Computed values

PBE0-D3(BJ) on r2SCAN+rVV10 geometries predicts that the reaction Si-O + HF → Si-F + H-O of one molecule with one Si-O bond in Si$_{32}$P$_{4}$O$_{74}$ supercell representing PSG with Si/P = 8 (one bond chosen as representative, 1.61 Å long, coordination 4 O at the attacked Si and 2 Si at the leaving O, angle at that O 162°) (remark: the glass is a bond-switching model) has a theoretical electronic gap of the cell at k = 0 before the gas molecule enters of 7.79 eV, a theoretical E$_{g}$(Γ) of the cell in the reactant complex of 7.81 eV and a theoretical Γ-point electronic gap of the cell in the reaction's final state of 7.83 eV. PBE0-D3(BJ) on r2SCAN+rVV10 geometries gives the reaction Si-O + NH3 → Si-NH2 + H-O of one molecule with one Si-O bond in non-crystalline Al$_{2}$SiO$_{5}$ (at one 1.61 Å bond of the attacked SiO4 unit, selected for low transition-state energy, the leaving O bridging 1 Si and 1 Al at an angle of 122°) (remark: a learned potential made the glass; the attacked bond doesn't fully break) a theoretical transition-state band gap at Γ of 5.96 eV and a theoretical Γ-point electronic gap of the cell in the reaction's final state of 6.55 eV. PBE0-D3(BJ) on r2SCAN+rVV10 geometries predicts that the reaction Ga-O + H2 → Ga-H + H-O of one molecule with one Ga-O bond in non-crystalline InGaZnO$_{4}$ (single reaction site chosen for low E$_{product}$, 1.84 Å bond, first shell of attacked Ga: 4 O, of leaving O: 2 Ga and 1 Zn, θ at O = 89° and 96° relative to the bond) (remark: a learned potential made the glass) has a theoretical electronic gap of the cell at k = 0 before the gas molecule enters of 3.24 eV and a theoretical E$_{g}$(Γ) of the cell in the reactant complex of 3.33 eV. r2SCAN+rVV10 predicts that the reaction Hf-N + NH3 → Hf-NH2 + H-N of one molecule with one Hf-N bond in non-crystalline Hf$_{2}$Si$_{2}$O$_{5}$N$_{2}$ (at one 2.01 Å bond picked for a low transition state and for a low product, with the attacked Hf bonded to 4 O and 2 N, and the leaving N to 2 Si and 1 Hf at angles of 121° and 138° to the bond) (remark: a learned potential made the glass; the attacked bond doesn't fully break; a higher saddle may lie on the way) has a theoretical transition-state band gap at Γ of 3.47 eV. PBE0-D3(BJ) on r2SCAN+rVV10 geometries predicts that the reaction Si-N + H2 → Si-H + H-N of one molecule with one Si-N bond in a-SiCN:H with 39 at.% H (modeled as Si$_{36}$N$_{22}$C$_{28}$H$_{54}$) (one representative 1.77 Å bond, attacked Si coordinated by 1 N and 3 C, leaving N by 3 Si at 113° and 119° to that bond) (remark: the glass is a bond-switching model) has a theoretical electronic gap of the cell at k = 0 before the gas molecule enters of 5.49 eV, a theoretical E$_{g}$(Γ) of the cell in the reactant complex of 5.61 eV and a theoretical Γ-point electronic gap of the cell in the reaction's final state of 5.48 eV. PBE0-D3(BJ) on r2SCAN+rVV10 geometries predicts that the reaction Hf-O + HF → Hf-F + H-O of one molecule with one Hf-O bond in amorphous HfO2 (at one 2.25 Å bond picked as typical, with the attacked Hf bonded to 7 O, and the leaving O to 4 Hf at angles of 94°, 102° and 125° to the bond) (remark: a learned potential made the glass) has a theoretical electronic gap of the cell at k = 0 before the gas molecule enters of 6.44 eV. r2SCAN+rVV10 predicts that the reaction La-O + NH3 → La-NH2 + H-O of one molecule with one La-O bond in non-crystalline LaAlO$_{3}$ (single typical site, bond length 2.59 Å, first shell of target La: 7 O, of leaving O: 1 Al and 3 La, angles to the bond at O: 92°, 99°, 102°) (remark: a learned potential made the glass; a higher saddle may lie on the way) has a theoretical transition-state band gap at Γ of 4.15 eV. PBE0-D3(BJ) on r2SCAN+rVV10 geometries gives the reaction Ge-O + HF → Ge-F + H-O of one molecule with one Ge-O bond in non-crystalline GeO$_{2}$ (at one 1.76 Å bond picked as typical, with the attacked Ge bonded to O at 1.74, O at 1.76, O at 1.76 and O at 1.77 Å, and the leaving O to 2 Ge at an angle of 126° to the bond) (remark: a learned potential made the glass) a theoretical electronic gap of the cell at k = 0 before the gas molecule enters of 5.71 eV and a theoretical E$_{g}$(Γ) of the cell in the reactant complex of 5.71 eV.